Relaxed structures from a DFT study of CoCl2 adsorbed on Si-terminated CoSi2(111) precovered with 6.3 I per nm²

They can include metastable forms and reference structures, such as a clean host or a free molecule. Learned potentials proposed many of the starting structures, and made any amorphous part.

A slab (Cl2Co37I7Si72), relaxed in rev-vdW-DF2 with the first 54 atoms held:
118
Lattice="11.3475 0 0 -5.6737 9.8272 0 0 0 27.5" pbc="T T F"
Si 0 2.184 6
Si 3.783 2.184 6
Si 7.565 2.184 6
Si -1.891 5.46 6
Si 1.891 5.46 6
Si 5.674 5.46 6
Si -3.782 8.735 6
Si 0 8.735 6
Si 3.783 8.735 6
Co 1.891 1.092 6.772
Co 5.674 1.092 6.772
Co 9.456 1.092 6.772
Co 0 4.368 6.772
Co 3.783 4.368 6.772
Co 7.565 4.368 6.772
Co -1.891 7.643 6.772
Co 1.891 7.643 6.772
Co 5.674 7.643 6.772
Si 0 0 7.544
Si 3.783 0 7.544
Si 7.565 0 7.544
Si -1.891 3.276 7.544
Si 1.891 3.276 7.544
Si 5.674 3.276 7.544
Si -3.783 6.552 7.544
Si 0 6.552 7.544
Si 3.783 6.552 7.544
Si 1.891 1.092 9.088
Si 5.674 1.092 9.088
Si 9.456 1.092 9.088
Si 0 4.368 9.088
Si 3.783 4.368 9.088
Si 7.565 4.368 9.088
Si -1.891 7.643 9.088
Si 1.891 7.643 9.088
Si 5.674 7.643 9.088
Co 0 0 9.861
Co 3.783 0 9.861
Co 7.565 0 9.861
Co -1.891 3.276 9.861
Co 1.891 3.276 9.861
Co 5.674 3.276 9.861
Co -3.783 6.552 9.861
Co 0 6.552 9.861
Co 3.783 6.552 9.861
Si 0 2.184 10.633
Si 3.783 2.184 10.633
Si 7.565 2.184 10.633
Si -1.891 5.46 10.633
Si 1.891 5.46 10.633
Si 5.674 5.46 10.633
Si -3.782 8.735 10.633
Si 0 8.735 10.633
Si 3.783 8.735 10.633
Si 0.029 0.005 12.162
Si 3.76 0.012 12.177
Si 7.558 0.004 12.16
Si -1.895 3.282 12.176
Si 1.905 3.268 12.167
Si 5.653 3.289 12.177
Si 3.792 6.524 12.162
Si -0.007 6.551 12.176
Si 7.56 6.554 12.179
Co 7.538 2.193 12.949
Co 3.818 8.715 12.882
Co -0.021 8.754 12.949
Co 0.026 2.187 12.953
Co 3.773 2.189 13.014
Co 1.901 5.435 12.953
Co -1.894 5.461 12.982
Co 5.671 5.466 13.011
Co -3.789 8.735 13.011
Si 9.459 1.088 13.592
Si 1.895 7.643 13.592
Si 5.66 1.1 13.729
Si 0.002 4.366 13.703
Si 7.559 4.372 13.732
Si -1.898 7.646 13.732
Si 1.885 1.088 13.759
Si 3.783 4.374 13.759
Si 5.679 7.64 13.761
Si 3.805 8.722 15.105
Si 0.001 2.163 15.225
Si 7.545 2.18 15.21
Si 1.909 5.469 15.225
Si -0.007 8.754 15.21
Si 3.771 2.19 15.284
Si -1.874 5.449 15.255
Si 5.639 5.496 15.296
Si -3.832 8.747 15.296
Co 9.424 1.062 15.847
Co 1.901 7.685 15.847
Co -0.024 4.381 16.044
Co 5.633 1.115 16.137
Co 7.544 4.375 16.088
Co -1.908 7.658 16.088
Co 1.827 1.101 16.172
Co 3.742 4.418 16.172
Co 5.602 7.684 16.21
Si 7.557 0.004 16.538
Si 9.46 3.181 16.524
Si 0.084 6.595 16.524
Si 1.858 3.295 16.578
Si 5.664 3.295 16.58
Si 7.554 6.558 16.562
Si -1.913 9.825 16.58
Si 11.224 0.115 16.771
Si 3.62 6.6 16.771
Co 3.633 8.821 17.47
I 2.529 0.72 18.73
I 6.327 0.714 18.715
I 8.242 3.913 18.674
I 0.613 4.013 18.701
I 4.423 4 18.73
I -1.16 7.283 18.674
I 6.426 7.208 18.751
Cl 2.946 7.179 18.95
Cl 10.385 0.41 18.95

A slab (Cl2Co37I7Si72), relaxed in rev-vdW-DF2 with the first 54 atoms held:
118
Lattice="11.3475 0 0 -5.6737 9.8272 0 0 0 27.5" pbc="T T F"
Si 0 2.184 6
Si 3.783 2.184 6
Si 7.565 2.184 6
Si -1.891 5.46 6
Si 1.891 5.46 6
Si 5.674 5.46 6
Si -3.782 8.735 6
Si 0 8.735 6
Si 3.783 8.735 6
Co 1.891 1.092 6.772
Co 5.674 1.092 6.772
Co 9.456 1.092 6.772
Co 0 4.368 6.772
Co 3.783 4.368 6.772
Co 7.565 4.368 6.772
Co -1.891 7.643 6.772
Co 1.891 7.643 6.772
Co 5.674 7.643 6.772
Si 0 0 7.544
Si 3.783 0 7.544
Si 7.565 0 7.544
Si -1.891 3.276 7.544
Si 1.891 3.276 7.544
Si 5.674 3.276 7.544
Si -3.783 6.552 7.544
Si 0 6.552 7.544
Si 3.783 6.552 7.544
Si 1.891 1.092 9.088
Si 5.674 1.092 9.088
Si 9.456 1.092 9.088
Si 0 4.368 9.088
Si 3.783 4.368 9.088
Si 7.565 4.368 9.088
Si -1.891 7.643 9.088
Si 1.891 7.643 9.088
Si 5.674 7.643 9.088
Co 0 0 9.861
Co 3.783 0 9.861
Co 7.565 0 9.861
Co -1.891 3.276 9.861
Co 1.891 3.276 9.861
Co 5.674 3.276 9.861
Co -3.783 6.552 9.861
Co 0 6.552 9.861
Co 3.783 6.552 9.861
Si 0 2.184 10.633
Si 3.783 2.184 10.633
Si 7.565 2.184 10.633
Si -1.891 5.46 10.633
Si 1.891 5.46 10.633
Si 5.674 5.46 10.633
Si -3.782 8.735 10.633
Si 0 8.735 10.633
Si 3.783 8.735 10.633
Si 3.759 0.001 12.178
Si -1.866 3.28 12.178
Si 1.892 3.276 12.167
Si 5.661 3.295 12.178
Si -3.78 6.55 12.187
Si 0.009 6.527 12.178
Si 3.799 6.526 12.172
Si -5.643 9.825 12.172
Si 1.905 9.819 12.159
Co 7.573 2.198 12.912
Co -0.008 8.721 12.912
Co 3.825 8.711 12.906
Co 0.028 2.177 12.969
Co 3.753 2.201 12.971
Co 1.912 5.439 12.969
Co -1.882 5.454 12.98
Co 5.677 5.467 13.019
Co -3.788 8.729 13.019
Si 5.67 1.094 13.591
Si 9.46 1.087 13.632
Si 1.897 7.643 13.632
Si 0.013 4.36 13.721
Si 7.569 4.367 13.73
Si -1.889 7.64 13.73
Si 1.888 1.084 13.769
Si 3.787 4.375 13.769
Si 5.684 7.638 13.796
Si 3.793 8.729 15.14
Si 3.759 2.197 15.24
Si 7.564 2.166 15.187
Si 0.015 8.745 15.187
Si -0.003 2.143 15.252
Si -1.86 5.441 15.257
Si 1.925 5.482 15.252
Si 5.651 5.475 15.314
Si -3.807 8.748 15.314
Co 5.651 1.105 15.85
Co 9.398 1.042 15.905
Co 1.906 7.719 15.905
Co -0.008 4.372 16.057
Co 7.556 4.37 16.073
Co -1.898 7.65 16.073
Co 1.854 1.095 16.185
Co 3.761 4.398 16.185
Co 5.601 7.685 16.242
Si 9.461 3.175 16.538
Si 0.09 6.598 16.538
Si 3.86 0.025 16.562
Si 5.691 3.196 16.562
Si 1.875 3.285 16.598
Si -3.779 6.549 16.56
Si 7.398 0.096 16.842
Si 11.245 0.115 16.8
Si 3.632 6.583 16.8
Co 3.615 8.832 17.482
I 2.64 0.72 18.72
I 4.479 3.905 18.72
I 8.217 3.888 18.658
I 0.623 4.008 18.718
I -1.15 7.319 18.658
I 6.46 7.189 18.751
Cl 10.509 0.382 18.934
Cl 3.032 7.086 18.934
I 6.849 0.414 19.388

A slab (Cl2Co37I7Si72), relaxed in rev-vdW-DF2 with the first 54 atoms held:
118
Lattice="11.3475 0 0 -5.6737 9.8272 0 0 0 27.5" pbc="T T F"
Si 0 2.184 6
Si 3.783 2.184 6
Si 7.565 2.184 6
Si -1.891 5.46 6
Si 1.891 5.46 6
Si 5.674 5.46 6
Si -3.782 8.735 6
Si 0 8.735 6
Si 3.783 8.735 6
Co 1.891 1.092 6.772
Co 5.674 1.092 6.772
Co 9.456 1.092 6.772
Co 0 4.368 6.772
Co 3.783 4.368 6.772
Co 7.565 4.368 6.772
Co -1.891 7.643 6.772
Co 1.891 7.643 6.772
Co 5.674 7.643 6.772
Si 0 0 7.544
Si 3.783 0 7.544
Si 7.565 0 7.544
Si -1.891 3.276 7.544
Si 1.891 3.276 7.544
Si 5.674 3.276 7.544
Si -3.783 6.552 7.544
Si 0 6.552 7.544
Si 3.783 6.552 7.544
Si 1.891 1.092 9.088
Si 5.674 1.092 9.088
Si 9.456 1.092 9.088
Si 0 4.368 9.088
Si 3.783 4.368 9.088
Si 7.565 4.368 9.088
Si -1.891 7.643 9.088
Si 1.891 7.643 9.088
Si 5.674 7.643 9.088
Co 0 0 9.861
Co 3.783 0 9.861
Co 7.565 0 9.861
Co -1.891 3.276 9.861
Co 1.891 3.276 9.861
Co 5.674 3.276 9.861
Co -3.783 6.552 9.861
Co 0 6.552 9.861
Co 3.783 6.552 9.861
Si 0 2.184 10.633
Si 3.783 2.184 10.633
Si 7.565 2.184 10.633
Si -1.891 5.46 10.633
Si 1.891 5.46 10.633
Si 5.674 5.46 10.633
Si -3.782 8.735 10.633
Si 0 8.735 10.633
Si 3.783 8.735 10.633
Si 0.029 0.001 12.172
Si 3.75 -0.001 12.179
Si -1.866 3.284 12.177
Si 1.891 3.276 12.165
Si 5.658 3.305 12.179
Si 0.006 6.526 12.177
Si 3.796 6.526 12.172
Si 7.562 6.553 12.187
Si 1.904 9.82 12.16
Co 7.572 2.204 12.91
Co -0.014 8.719 12.91
Co 3.824 8.711 12.905
Co 0.03 2.18 12.968
Co 3.752 2.201 12.969
Co 1.909 5.435 12.968
Co -1.886 5.456 12.98
Co 5.673 5.477 13.032
Co -3.797 8.727 13.032
Si 5.671 1.093 13.575
Si 9.462 1.088 13.622
Si 1.897 7.641 13.622
Si 0.008 4.363 13.722
Si 7.566 4.374 13.728
Si -1.896 7.639 13.728
Si 1.887 1.084 13.771
Si 3.787 4.375 13.771
Si 5.672 7.645 13.811
Si 3.751 2.202 15.235
Si 7.569 2.183 15.178
Si 0.003 8.733 15.178
Si 3.783 8.735 15.153
Si 0.009 2.147 15.253
Si -1.865 5.444 15.261
Si 1.927 5.47 15.253
Si 5.635 5.49 15.329
Si -3.828 8.754 15.329
Co 5.644 1.109 15.827
Co 9.414 1.046 15.89
Co 1.91 7.703 15.89
Co -0.011 4.374 16.058
Co 7.547 4.382 16.072
Co -1.913 7.652 16.072
Co 1.863 1.096 16.187
Co 3.765 4.389 16.187
Co 5.538 7.722 16.3
Si 9.459 3.179 16.537
Si 0.085 6.598 16.537
Si 3.865 0.026 16.553
Si 7.429 0.078 16.639
Si 5.692 3.191 16.553
Si 1.875 3.285 16.603
Si 7.542 6.565 16.568
Si 11.238 0.132 16.815
Si 3.613 6.581 16.815
Co 3.523 8.885 17.608
I 2.679 0.713 18.726
I 4.504 3.875 18.726
I 8.22 3.877 18.661
I 0.625 4.007 18.72
I -1.139 7.322 18.661
I 6.484 7.175 18.78
Cl 10.628 0.394 18.959
Cl 3.082 6.978 18.959
I 7.167 0.23 19.259

A slab (Co36I7Si72), relaxed in rev-vdW-DF2 with the first 54 atoms held:
115
Lattice="11.3475 0 0 -5.6737 9.8272 0 0 0 27.5" pbc="T T F"
Si 0 2.184 6
Si 3.783 2.184 6
Si 7.565 2.184 6
Si -1.891 5.46 6
Si 1.891 5.46 6
Si 5.674 5.46 6
Si -3.782 8.735 6
Si 0 8.735 6
Si 3.783 8.735 6
Co 1.891 1.092 6.772
Co 5.674 1.092 6.772
Co 9.456 1.092 6.772
Co 0 4.368 6.772
Co 3.783 4.368 6.772
Co 7.565 4.368 6.772
Co -1.891 7.643 6.772
Co 1.891 7.643 6.772
Co 5.674 7.643 6.772
Si 0 0 7.544
Si 3.783 0 7.544
Si 7.565 0 7.544
Si -1.891 3.276 7.544
Si 1.891 3.276 7.544
Si 5.674 3.276 7.544
Si -3.783 6.552 7.544
Si 0 6.552 7.544
Si 3.783 6.552 7.544
Si 1.891 1.092 9.088
Si 5.674 1.092 9.088
Si 9.456 1.092 9.088
Si 0 4.368 9.088
Si 3.783 4.368 9.088
Si 7.565 4.368 9.088
Si -1.891 7.643 9.088
Si 1.891 7.643 9.088
Si 5.674 7.643 9.088
Co 0 0 9.861
Co 3.783 0 9.861
Co 7.565 0 9.861
Co -1.891 3.276 9.861
Co 1.891 3.276 9.861
Co 5.674 3.276 9.861
Co -3.783 6.552 9.861
Co 0 6.552 9.861
Co 3.783 6.552 9.861
Si 0 2.184 10.633
Si 3.783 2.184 10.633
Si 7.565 2.184 10.633
Si -1.891 5.46 10.633
Si 1.891 5.46 10.633
Si 5.674 5.46 10.633
Si -3.782 8.735 10.633
Si 0 8.735 10.633
Si 3.783 8.735 10.633
Si 0.019 0.002 12.179
Si 7.558 0.004 12.172
Si -1.879 3.291 12.18
Si 1.902 3.269 12.163
Si 5.672 3.284 12.178
Si -0.007 6.533 12.18
Si 3.79 6.534 12.179
Si -3.783 6.552 12.188
Si -1.899 9.824 12.178
Co 0.026 2.195 12.944
Co 7.573 2.206 12.935
Co 1.895 5.431 12.944
Co -0.015 8.717 12.935
Co 3.794 8.729 12.909
Co 3.776 2.187 12.953
Co -1.897 5.463 12.997
Co 5.675 5.456 12.989
Co -3.779 8.736 12.989
Si 9.463 1.089 13.635
Si 1.897 7.639 13.635
Si 1.898 1.094 13.734
Si 5.679 1.089 13.654
Si -0.005 4.371 13.723
Si 3.784 4.361 13.734
Si 5.667 7.647 13.729
Si 7.559 4.373 13.757
Si -1.899 7.645 13.757
Si 0.012 2.192 15.208
Si 3.802 2.173 15.224
Si 7.568 2.173 15.217
Si 1.89 5.445 15.208
Si 0.011 8.739 15.217
Si 3.734 8.764 15.198
Si -1.892 5.46 15.283
Si 5.649 5.454 15.274
Si -3.79 8.76 15.274
Co 5.699 1.077 15.946
Co 9.448 1.102 15.92
Co 1.879 7.646 15.92
Co 1.879 1.117 16.122
Co -0.039 4.39 16.098
Co 3.754 4.366 16.122
Co 7.524 4.393 16.133
Co -1.934 7.666 16.133
Co 5.609 7.681 16.066
Si 3.866 0.048 16.625
Si 11.252 0.064 16.565
Si 5.674 3.179 16.625
Si 9.441 3.202 16.588
Si 1.867 3.29 16.556
Si 0.056 6.602 16.588
Si 3.68 6.602 16.565
Si 7.511 6.583 16.592
Si 1.899 9.822 16.773
I 2.428 0.778 18.719
I 8.098 3.894 18.712
I 0.552 4.049 18.686
I 4.323 4.06 18.719
I -1.215 7.419 18.712
I 6.043 7.43 18.705
I 2.139 9.684 19.316
